{"compound": "Nb2Ge", "space_group": "#139", "method": "PET-MAD-S 1.6 (machine-learned potential)", "formation enthalpy [eV per atom]": -0.29}
{"compound": "Pt2PdTeSe5", "space_group": "#8", "method": "optPBE-vdW", "formation enthalpy [eV per atom]": -0.33}
{"compound": "Ti3C", "space_group": "Cmcm", "method": "PET-OMat-S (machine-learned potential)", "formation enthalpy [eV per atom]": -0.37}
{"compound": "Zn4SSe3", "space_group": "P3m1", "method": "PET-OMat-S (machine-learned potential)", "formation enthalpy [eV per atom]": -0.73}